{"formula": "Si (elemental silicon)", "sg": "No. 227", "case": "interstitial F at the Frank partial of vacancy type, Burgers vector 1/3⟨111⟩, line along ⟨110⟩, fault plane (111), core structure: 5/7 ring, with every atom fourfold, one defect per 15.4 Å of line", "xc": "r²SCAN", "F nearest-neighbour distance at the dislocation core (q = +1) [Å]": 1.82, "Löwdin charge on F at the dislocation core in charge state +1 [e]": -0.42, "distance of the lowest-energy site from the dislocation core centre, charge state +1 [Å]": 2.8, "percentage excess in Voronoi volume, in the pristine core, at its preferred site in charge state +1 [%]": 4.2}